Simulation summary

With r2SCAN+rVV10//rev-vdW-DF2, we obtain for the elementary step ScI2* + H* → ScI* + HI* on Al/Sc-terminated Al3Sc(111) (remark: the same calculation in rev-vdW-DF2 missed its lab check; no saddle, and the path may rise further; the top lies below the separated reactants or products) an energy of the proposed path's top above the separately adsorbed reactants of 2.66 eV.
With optB88-vdW//rev-vdW-DF2, we obtain for the reaction Ni(tmeda)Cl2* + SiH3* → Ni(tmeda)Cl* + SiH3Cl* on Ni/Si-terminated NiSi(111) (tmeda: tetramethylethylenediamine) (remark: the same calculation in rev-vdW-DF2 missed its lab check; no saddle, as the path falls straight to the products; further bonds break past the saddle) an energy of the proposed path's top above the separately adsorbed reactants of 0.89 eV.
With optB88-vdW//rev-vdW-DF2, we obtain for the *Ta(NH2)Br + *H → *Ta(NH2) + *HBr step over N-terminated ε-phase TaN(10-11) (remark: the same calculation in rev-vdW-DF2 missed its lab check; probably too high; no saddle, and the path may rise further) an energy of the proposed path's top above the separately adsorbed reactants of 3.38 eV.
With rev-vdW-DF2, we obtain for the reaction W(N(CH3)2)2* + H* → W(N(CH3)2)* + HN(CH3)2* on W(110) (remark: this method missed its lab check; no saddle was found on the path) an energy of the proposed path's top above the separately adsorbed reactants of 2.10 eV.
With RPBE//rev-vdW-DF2, we obtain for the reaction of adsorbed IrH with adsorbed H to give adsorbed Ir and adsorbed H2 on Al/Ir-terminated IrAl(110) (remark: no saddle was found on the path; the top lies below the separated reactants or products) an energy of the proposed path's top above the separately adsorbed reactants of 0.91 eV.
With optB88-vdW//rev-vdW-DF2, we obtain for the reaction AlF* + H* → Al* + HF* on Al/Ni-terminated NiAl(110) (remark: the same calculation in rev-vdW-DF2 missed its lab check; no saddle was found on the path; the top lies below the separated reactants or products) an energy of the proposed path's top above the separately adsorbed reactants of 2.32 eV.
Calculations on the reaction AlI* + H* → Al* + HI* on Al/Co-terminated CoAl(110) with optB88-vdW//rev-vdW-DF2 (remark: the same calculation in rev-vdW-DF2 missed its lab check; no saddle, and the path may rise further; the top lies below the separated reactants or products) yield an energy of the proposed path's top above the separately adsorbed reactants of 1.90 eV.
Calculations on the formation of MoNI2* and HI* from MoNI3* and H* on the (001) facet of β-Mo2N terminated by both molybdenum and nitrogen with r2SCAN+rVV10//rev-vdW-DF2 (remark: the same calculation in rev-vdW-DF2 missed its lab check; the program warned about an electronic state; the barrier may be far too high, as the path may not begin at the reactant's lowest pose; no saddle, and the path may rise further) yield an energy of the proposed path's top above the separately adsorbed reactants of 3.04 eV.
With r2SCAN+rVV10//rev-vdW-DF2, we obtain for the reaction Ru(EtCp)(dmpd)* + O* → Ru(cyclo[C(CHCH3)CHCHCHCH])(dmpd)* + OH* on Ru(0001) (dmpd: 2,4-dimethylpentadienyl) (remark: the same calculation in rev-vdW-DF2 missed its lab check; an adsorbed state has a lower form, perhaps behind a barrier; no saddle, and the path may rise further) an energy of the proposed path's top above the separately adsorbed reactants of 1.56 eV.
Calculations on the reaction CuI* + BH2* → Cu* + BH2I* on Cu(111) with r2SCAN+rVV10//rev-vdW-DF2 (remark: the same calculation in rev-vdW-DF2 missed its lab check; no saddle was found on the path; a reactant or product has no intact minimum) yield an energy of the proposed path's top above the separately adsorbed reactants of 0.32 eV.
Calculations on the reaction SiH4* + Cl* → SiH3* + HCl* on Sc/Si-terminated ScSi(010) (axes c < a < b) with rev-vdW-DF2 (remark: this method missed its lab check; the program warned about an electronic state; freeing the products takes more than this barrier; probably too high; no saddle, and the path may rise further; a reactant or product has no intact minimum) yield an energy of the proposed path's top above the separately adsorbed reactants of 2.45 eV.
With RPBE//rev-vdW-DF2, we obtain for AlH3Cl* + RuCl3* → RuHCl3* + AlH2Cl* on RuAl(100) (Al termination) (remark: a bond is so stretched that an adsorbate may be little more than its pieces; the barrier may be far too high, as the path may not begin at the reactant's lowest pose; no saddle was found on the path) an energy of the proposed path's top above the separately adsorbed reactants of 0.94 eV.
With rev-vdW-DF2, we obtain for the surface reaction MoI4(ads) + SiH3(ads) → MoI3(ads) + SiH3I(ads) on Si-terminated tetragonal MoSi2(112) (remark: this method missed its lab check; a lower path, on which other bonds change too, may exist; no saddle, as the path falls straight to the products; further bonds break past the saddle) an energy of the proposed path's top above the separately adsorbed reactants of 0.28 eV.
With RPBE//rev-vdW-DF2, we obtain for the elementary step AlH(CH3)2Cl* + TiCl3* → Al(CH3)2Cl* + TiHCl3* on the Al-terminated (110) surface of γ-TiAl (remark: a bond is so stretched that an adsorbate may be little more than its pieces; may include the slab's own magnetism; the barrier may be far too high, as the path may not begin at the reactant's lowest pose; the path may not begin at the reactant's pose; no saddle, as the path falls straight to the products) an energy of the proposed path's top above the separately adsorbed reactants of 0.55 eV.
Calculations on the Ir(111) surface reaction H* + ZnCl* → HCl* + Zn* with rev-vdW-DF2 (remark: this method missed its lab check; no saddle was found on the path) yield an energy of the proposed path's top above the separately adsorbed reactants of 1.37 eV.
With optB88-vdW//rev-vdW-DF2, we obtain for the conversion of IrH* + H* to Ir* + H2* on the Si termination of IrSi(011) (cell axes b < a < c) (remark: the same calculation in rev-vdW-DF2 missed its lab check; a stray imaginary mode, so a lower structure may lie near; a lower minimum lies just before the saddle; no saddle was found on the path) an energy of the proposed path's top above the separately adsorbed reactants of 0.77 eV.
Calculations on the elementary step Al(C2H5)2* + RhCl3* → Al(C2H5)2Cl* + RhCl2* on Al/Rh-terminated RhAl(110) with optB88-vdW//rev-vdW-DF2 (remark: the same calculation in rev-vdW-DF2 missed its lab check; no saddle, as the path falls straight to the products; the top lies below the separated reactants or products) yield an energy of the proposed path's top above the separately adsorbed reactants of -0.29 eV.
With RPBE//rev-vdW-DF2, we obtain for Ta(CH3)3Cl2* + AlI3* → Ta(CH3)3Cl* + AlClI3* on Al3Ta(110) (Al termination) (remark: an adsorbed state has a lower form, perhaps behind a barrier; no saddle was found on the path; further bonds break past the saddle) an energy of the proposed path's top above the separately adsorbed reactants of 0.76 eV.